Simulation summary

compound, space group, case, functional, remark, result
second transition state in the aqueous cleavage of the Si-Si bond of Si(SiH3)2F-SiH3 (a cluster model of silicon) by OH⁻ with N(CH3)4⁺, -, "3 further explicit waters, etchant at 1 mol/L, its parts already together, associative path; at this point: Si-Si breaks and H transfer", B3LYP-D4/C-PCM, -, Si–Si(leaving group) distance 3.712 angstrom; magnitude of the imaginary vibrational frequency 52 cm^-1
a single Co adatom on one layer of pseudomorphic Rh on Cu(111), -, -, DFT-PBEsol, the added element's arrangement is assumed, "d(ad–Rh), shortest, most stable site 2.32 angstrom; vertical distance above the outermost atom of the clean surface, at the minimum-energy site 1.88 angstrom; Bader charge at the lowest-energy site 0.37 e; size of the adatom's Hirshfeld spin moment at its lowest-energy binding site 2.07 Bohr magnetons; E_hcp − E_fcc -0.076 eV"
magnesium oxide, "Fm-3m, No. 225", "B_Mg–Na_Mg center, charge +1, spin 1/2, about C1 symmetry, nucleus: Mg with 6 O at 2.02 to 2.12 Å, 2.11 Å from the atom with the most spin", PBEsol on HSE06 geometries, -, integrated spin magnetization in the atom's Voronoi volume 0.003 electrons
Cu_i near the SiO2/Si3N4 interface, -, "0.5 Å into the amorphous SiO2 from interface 2, bonded to 2 N + 2 O at charge +2, bonded to 1 N + 1 O + 2 Si at charge -1", DFT-r2SCAN, one site in one model; its depth differs with its charge; the same calculation in HSE06 missed its lab check, effective correlation energy U_eff at charge state +1 2.72 eV
"amorphous mixed oxide of indium, gallium and zinc in the atomic proportions 3:2:1", -, "In atom (bonded to 5 O at 2.07 to 2.29 Å), quenched sample no. 4, free of defects", HSE06 on r2SCAN geometries, "such values missed their lab check, which had only other elements; a learned potential made the glass", ¹¹⁵In NQCC (C_Q) 156 MHz
"amorphous mixed oxide of indium, gallium and zinc in the atomic proportions 1:4:1", -, "O atom (bonded to 1 In, 1 Ga and 1 Zn; 2.01 Å from the defect) at interstitial H (charge -1; as a hydroxyl; nearest metals Ga at 2.5 Å, In at 2.7 Å, In at 2.8 Å, In at 3.2 Å and Ga at 3.2 Å)", LAK on r2SCAN geometries, "such values missed their lab check; a learned potential made the glass; metals trap two of the electrons, and in HSE06 such forms are almost never as stable as charge +1", ¹⁷O quadrupole coupling C_Q (eQV_zz/h) 4.18 MHz
pristine GaAs (110) facet, -, "O atom (bonded to C) of intact adsorbed CO, surface coverage 0.74 nm⁻²", r2SCAN+rVV10, -, bonded O–C distance 1.13 angstrom; vertical distance above the highest heavy atom of the adsorbate-free surface 2.3 angstrom
Cl on N's site beside a vacancy of N in free-standing monolayer h-BN, -, -, DFT-HSE06, "such sites, shapes and spins missed their lab check", "spin magnetic moment per supercell, charge state +2 1 Bohr magnetons; minimum Cl–B distance for defect charge +2 1.88 angstrom; Cl Bader charge, charge state +2 -0.68 e; spin magnetic moment per supercell, charge state +1 0.0 Bohr magnetons; minimum Cl–B distance for defect charge +1 1.76 angstrom; Cl Bader charge, charge state +1 -0.71 e"
amorphous Ga-Zn-O with Ga:Zn = 1:1, -, "Ga atom (with a share of the trapped electrons; neighbours O at 1.87, 1.88 and 2.03 Å; H at 1.99 Å; nearest metal Zn at 2.40 Å; 1.72 Å from the defect) at an O vacancy holding one H (charge -1; as H on metal; the missing O was bonded to 2 Ga and 1 Zn; nearest metals Ga at 1.7 Å, Ga at 2.0 Å, Zn at 2.2 Å, Ga at 3.6 Å and Ga at 3.6 Å)", r2SCAN ΔSCF, "not checked against measurements; a learned potential made the glass; metals trap two of the electrons; without the cell's charged background, about 0.2 eV higher per unit of positive charge", Ga 2p XPS binding energy shift vs. the mean over Ga atoms in the defect-free film -0.54 eV
diffusion of the pair of substitutional Ge and a vacancy on Si sites along the Σ13 (510)[001] symmetric tilt grain boundary in diamond-cubic Si, -, charge 0, DFT-HSE06, not checked against measurements, "activation energy for migration along [001] 2.40 eV; activation energy for migration along [1-50] 2.51 eV; lowest-direction migration energy relative to bulk 1.79 eV; migration barrier in the easiest direction minus the bulk's, plus the segregation energy 0.10 eV"
CuAu-I ordered GaInAs2, -, "Vac_In–H_i center, mostly random alloy modeled as a (001) monolayer superlattice of In and Ga, -1 charge state, Cs point symmetry", HSE06 at r2SCAN's lattice, -, "d(H–As) at the defect (64-atom host supercell, 1 k-point) 1.518 angstrom"
β-Si3N4(0001) slab whose surface carries 6.0 F atoms and 6.0 NH species per nm², -, "etch step (*N)SiF3 + Cl(g) → *N• + SiClF3(g) (Cl• breaking the last Si-N back bond, from the Si side; once the site has reacted with 2 HF), surface area of 1.50 nm² per cell", RPBE//r2SCAN+rVV10, r2SCAN+rVV10 missed its lab check on barriers; semilocal DFT tends to lower or remove radicals' barriers; without the halogen atom's spin-orbit coupling, TS energy relative to separated reactants 0.11 eV
HfCp2Cl2 adsorbed on Si-terminated HfSi(210) (axes b < c < a), -, -, RPBE//rev-vdW-DF2, the same calculation in rev-vdW-DF2 missed its lab check, E_ad (negative = bound) -0.21 eV; formation energy w.r.t. Hf(s) + CH4(g) + HCl(g) + H2(g) 8.26 eV
H_i in a-In-Ga-O (In:Ga = 1:2), -, "N = 180 atoms, sample 7", DFT-r2SCAN, a learned potential made the glass; not checked against measurements, "average relative energy across all O sites, with the most stable configuration found as zero, charge +1 1.01 eV"
unmodified rhodium (111), -, "ordered monolayer of the amine C4H11N (R-NH2 → RNH2*, R = butyl), 1-molecule cell, 4.02 molecules/nm²", rev-vdW-DF2, this kind of calculation missed its lab check, "coating thickness t (highest atom of the surface before coating to highest atom of the monolayer, H ignored) 5.4 angstrom"
alpha-Al2O3, R-3c, "Mg on Al's site next to Y on Al's site, in its lowest form at each charge", HSEsol, the supercell may bias an open shell's anisotropy; not checked against measurements, "rate of change of formation energy with (001) in-plane biaxial tensile strain at charge 0 -503 meV/%; lowest slope of formation energy vs. tensile strain among defect orientations, uniaxial stress along [100], charge 0 -216 meV/%; dE_f/dε for uniaxial stress ∥ [100] (ε > 0 in tension, q = 0, max. over orientations) -148 meV/%"
amorphous Ga-Zn oxide (Ga:Zn = 2:1), -, "Ga atom (bonded to 4 O at 1.81 to 1.85 Å), defect-free, quenched sample 3", DFT-r2SCAN, "such values missed their lab check; a learned potential made the glass; the sign means little, as η is near 1", gallium-71 quadrupolar coupling C_Q 5.6 MHz; EFG asymmetry parameter η 0.93
*Co(CH2CHCH2)(CO)3 + *O → *Co(CH2CHCH2)(CO)2 + *CO2 on Co(0001), -, -, rev-vdW-DF2, "this method missed its lab check; a ligand is bound by another atom than usual; the saddle is only one stage's, and another may be higher; DFT didn't follow the whole path", activation barrier with respect to the separately adsorbed reactants 1.43 eV
splitting of adsorbed Ir(acac)(CO)2 into Ir(CH3C(O)CC(CH3)O)(CO)2* and H* on Ir(211) with a preadsorbed O density of 7.7 per nm², -, "1.82 nm² cell, acac: acetylacetonate", harmonic transition-state theory on r2SCAN+rVV10//rev-vdW-DF2, "the same calculation in rev-vdW-DF2 missed its lab check on clean surfaces' barriers; an adsorbed state may be short-lived; it may split as it lands; may be too fast, as any rise to the separated fragments isn't counted", log10(k_f/s⁻¹) at 200 °C 0.7; log10(k_f/s⁻¹) at 300 °C 3.0; log10(k_f/s⁻¹) at 400 °C 4.6
amorphous In-Ga-Zn oxide (In:Ga:Zn = 5:1:6), -, "Zn atom (bonded to 5 O; 2.75 Å from the defect) at an O vacancy with one H 2.4 Å away (charge -1; as H on metal; the missing O was bonded to 1 In and 2 Zn; the metals nearest to the vacant site are Zn at 1.5 Å, Zn at 1.6 Å, In at 2.4 Å, Zn at 2.8 Å and Zn at 2.9 Å)", DFT-r2SCAN, "not checked against measurements; a learned potential made the glass; it may ionize in a larger cell; metals trap two of the electrons, and in HSE06 such forms are almost never as stable as charge +1; without the cell's charged background, about 0.2 eV higher per unit of positive charge; with the core hole its sign may differ", "Zn 1s XPS binding energy shift (initial-state approximation) referenced to the mean of all Zn sites in the defect-free film 0.11 eV; Zn 1s binding energy shift without final-state effects, relative to the same atom in the absence of the defect 0.02 eV"
stibnite Sb2S3, Pnma, "F on S's site, on the 4c site with 3 Sb neighbours at a mean 2.75 Å, in the growth that favours it most, with chemical potentials relative to the elements of -3.35 eV for F and -0.53 eV for S", r2SCAN+rVV10 with HSE06 band edges, not checked against measurements, defect formation energy at the valence band maximum (q = +1) -0.52 eV; defect formation energy at the valence band maximum (q = 0) 0.90 eV; defect formation energy at the valence band maximum (q = -1) 2.18 eV; defect formation energy E^f for a mid-gap Fermi level 0.39 eV
AlP, F-43m, "in tension along [100], other stresses relaxed", DFT-r2SCAN, not checked against measurements; in r2SCAN an instability sets in before the peak, engineering tensile strain at peak stress 37.5 %
CoSi2, Fm-3m, "interstitial P, P takes a site of Co and pushes that atom out, under 1 bar of P2, if no compound forms", RPBE on rescaled r2SCAN geometries, not checked against measurements, log₁₀ solubility of P (P/host atomic ratio) at 100 °C -10.3; log₁₀ solubility of P (P/host atomic ratio) at 400 °C -7.7; log₁₀ solubility of P (P/host atomic ratio) at 800 °C -6.4
hafnium silicate, "I4_1/amd, No. 141", "point defect Fe_Hf, charge +1, spin 7/2, about C1 symmetry, nucleus: O with 1 Si at 1.63 Å, 1 Fe at 2.03 Å and 1 Hf at 2.13 Å, 2.03 Å from the atom with the most spin", DFT-HSE06, -, ¹⁷O A-tensor eigenvalue of smallest magnitude -4.53 MHz; ¹⁷O principal hyperfine coupling constant (middle by magnitude) -6.14 MHz; principal component of A(¹⁷O) with the largest absolute value -13.7 MHz; core spin-polarisation contribution to A_iso(¹⁷O) 2.48 MHz